| Compound | Symmetry | Case | Functional | Smallest ħω of the three localized S modes in a rigid host lattice [meV] | S vibrational energy ħω (middle of three modes, frozen host lattice) [meV] | ħω_max of the three S modes (fixed host) [meV] |
|---|---|---|---|---|---|---|
| CMo2 | Pbcn | S at a vacancy trap on the Mo sublattice, S coordinated by 4 Mo and 2 C, host C displaced from the lattice sites | r²SCAN | 30 | 37 | 38 |